First-principles data

## tetragonal LaP₂Ru₂(101) (#139), 7.6 Å slab
PBE results
remark: doubtful: the cells may differ in a second way, such as a distortion that only some of them made, so their differences needn't come from the stated change
workfunction: 4.60 eV

## PtSe₂ (platinum diselenide), Sb_{Se} in a sheet, 12.5% Sb-doped
LDA results
remark: doubtful
workfunction: 5.70 eV

## tetragonal AlGaIrRu(110) (#99), 6.3 Å slab
PBE results
workfunction: 4.91 eV

## TiNbSi4 (F222), (110) surface, 6.2 Å film
PBE results
workfunction: 4.24 eV

## Cu3Sn (P63/mmc), (0001) surface, 6.5 Å film
PBEsol results
workfunction: 4.61 eV

## tetragonal AuIn₂Ni₃(100) (#107), 3.9 Å slab
PBEsol results
workfunction: 4.58 eV

## TaS₂ (tantalum(IV) sulfide), sheet
rev-vdW-DF2 results
workfunction: 5.33 eV

## C54 TiGe2 (Fddd), (100) surface, 7.5 Å film
MS2 results
workfunction: 4.05 eV

## orthorhombic GePdPtSi(010) (#26), 18.5 Å slab
r2SCAN results
workfunction: 4.74 eV

## hexagonal SiC (silicon carbide) (#194), (101̄0) surface plane, 7.4 Å slab
PBE+rVV10L results
workfunction: 6.08 eV
experiment: SiC (4H, P63mc): work function 4.5 eV

## trigonal HfTe₂ (hafnium ditelluride) (#164), sheet, 5-layer slab
PBE+D3(BJ) results
workfunction: 4.76 eV

## WC-type vanadium monocarbide(112̄0), 9.8 Å slab
PBEsol results
workfunction: 3.82 eV
experiment: VC (Fm-3m): work function 3.85 eV (298 K)

## tetragonal FeNi(110) (#129), 3.5 Å slab
PBE results
workfunction: 4.54 eV

## Janus PtSSe, sheet, 5-layer slab
PBEsol results
remark: doubtful
workfunction: 5.49 eV

## tetragonal InBi (indium bismuthide) (#129), (100) surface plane, 12.4 Å slab
PBE results
workfunction: 4.00 eV

## Bi (bismuth), (11-20) film, roughly 9 Å in thickness, outermost Bi sites occupied by In
PBEsol results
workfunction: 4.04 eV

## orthorhombic MoTe₄Ti (#31), sheet, 1-layer
LDA results
remark: doubtful
workfunction: 5.22 eV

## monoclinic PdPtTe₄(010) (#14), 13.5 Å slab
PBE results
workfunction: 4.51 eV

## rhombohedral FePt(101̄0) (#166), 5.5 Å slab
PBE results
workfunction: 4.83 eV

## orthorhombic Cu₂Ni(110) (#71), 10.2 Å slab
r2SCAN results
workfunction: 4.98 eV

## rock-salt hafnium monocarbide(110), 4.9 Å slab
PBEsol results
workfunction: 3.72 eV
experiment: HfC (Fm-3m): work function 3.4 eV

## tetragonal FePdSi₂Zr(100) (#119), 3.9 Å slab
PBE results
remark: doubtful
workfunction: 4.52 eV

## GdSb (gadolinium antimonide), (001) film, roughly 9 Å in thickness, outermost Gd sites occupied by Y
LDA results
workfunction: 4.19 eV

## orthorhombic CoFe₂(100) (#69), 5.6 Å slab
PBEsol results
workfunction: 4.16 eV

## orthorhombic Al₃Cu₂(001) (#71), 20.8 Å slab
LDA results
workfunction: 4.20 eV

## rhombohedral C₂Zr₃(0001) (#167), 10.7 Å slab
vdW-DF-C09 results
workfunction: 3.51 eV

## orthorhombic Mo₃N₂Ti(010) (#44), 4.2 Å slab
r2SCAN results
workfunction: 3.94 eV

## monoclinic MoNbSe₄ (#8), sheet, 1-layer
r²SCAN+D3(BJ) results
workfunction: 5.65 eV

## ordered Ta₀.₅Nb₀.₅, (010) film, ~14 Å thick ({110} of the parent cubic lattice), outermost Nb replaced by Hf
PBEsol results
workfunction: 4.63 eV

## InBPAs (P3m1), (11-20) surface, 5.6 Å film
PBEsol+D3(BJ) results
workfunction: 4.96 eV

## orthorhombic ordered Ta₀.₅Nb₀.₅N(100) (#44), 8.7 Å slab
LDA results
workfunction: 4.79 eV

## AgAuCuSn (P3m1), (11-20) surface, 6.3 Å film
PBEsol results
workfunction: 4.41 eV